crystal & space group & system & functional & remark & result \\
\hline
rhombohedral ordered Sc0.5Ga0.5N & R-3m & (11-20)-oriented surface, 7.8 Å thin film & DFT-LDA & - & ionization potential 4.27 eV \\
tetragonal TiVO4 & P-421m & (100)-oriented surface, 9.1 Å thin film & GGA-PBEsol & - & largest atomic spin magnetic moment 1.349 Bohr magnetons \\
monoclinic ordered Ge0.5Si2.5N4 & Pm & - & WC & - & computed largest spacing between adjacent energy levels near the Fermi level 3.947 eV; computed E_LUMO − E_HOMO 3.947 eV \\
Ba2SrSnHf4O12 & I4/mmm & - & GGA-PBE & - & formation energy -3.16 eV atom⁻¹ \\
InGaNSb & R3m & (11-20) surface, 5.8 Å film & PW91 & - & computed band gap 0.00 eV \\
monoclinic MnRhP4 & P2/m & neutral P on the Mn site (P_Mn), supercell of 24 atoms & DFT-LDA & - & near-Fermi-level density of states (DOS, window half-width ≈ 0.4 eV) 0.281 states/eV per atom \\
NaLiS2 & C2/m & (010) surface, 11.4 Å film & HSE06@PBE & - & CBM depth below vacuum 3.23 eV \\
rhombohedral ordered Ge1.5Si1.5N4 & R3 & N-site O (O_N) (next to 2 Ge and 1 Si), 1/16 substitution & LAK & - & computed largest spacing between adjacent energy levels near the Fermi level 1.640 eV; computed E_LUMO − E_HOMO 0.967 eV \\
trigonal PbGeCTe & P3m1 & 2D form, 3-layer stack & GGA-PBE & - & near-Fermi-level density of states (DOS, window half-width ≈ 0.2 eV) 0.244 states/eV per atom \\
trigonal Hg3SSeTe & P3m1 & (11-20)-oriented surface, 8.9 Å thin film & PBE+D3(BJ) & - & ionization potential 5.28 eV \\
LiInS2 & - & (11-20) film, about 8 Å thick (on the ordered crystal's own axes), with Te for the outermost S & HSE06@PBE & - & computed minimum vertical band gap 2.856 eV \\
monoclinic MgZn5O6 & C2 & (100)-oriented surface, 4.8 Å thin film & PBE+D3(BJ) & - & ionization potential 5.99 eV \\
β-AlGaO3 & - & (100)-oriented surface, 11.8 Å thin film & HSE06@PBE & - & CBM depth below vacuum 3.44 eV \\
tetragonal V2CN & P4/mmm & - & rSCAN & - & near-Fermi-level density of states (DOS, window half-width ≈ 0.4 eV) 0.639 states/eV per atom \\
monoclinic Sn2PbSi5 & Cm & Pb-site In (In_Pb), 1/4 substitution & DFT-LDA & - & near-Fermi-level density of states (DOS, window half-width ≈ 0.4 eV) 0.147 states/eV per atom \\
HfPtSe3Te & - & sheet & r²SCAN & doubtful & near-Fermi-level density of states (DOS, window half-width ≈ 0.4 eV) 0.140 states/eV per atom \\